First-principles data

Crystal	Symmetry	Case	Functional	Remark	Result
Ag2Al6As3PTe4	No. 42	-	HISS	doubtful: it includes the strain energy of another functional's geometry	E_mix (ref. AgAl3As2Te2 and AgAl3P2Te2, both P-4m2) 0.901 meV per atom
NbRh intermetallic	No. 51	Pt substitutional on Rh (site 2 of 2), site fraction 1/12	DFT (r2SCAN)	-	substitution energy E_sub -0.61 eV
TlCdSb (thallium cadmium antimonide)	-	(010) film, approximately 10 Å thick, with Hg on the outermost Tl sites	optPBE-vdW	-	DOS near EF (about ±0.2 eV) 0.437 states/eV per atom
HfTi2SiO8	No. 35	neutral Hf antisite on the Ti site (site 1 of 2), 48-atom supercell, referenced to the pure elements	MACE-MPA-0 (machine-learned potential)	-	ΔEf -1.40 eV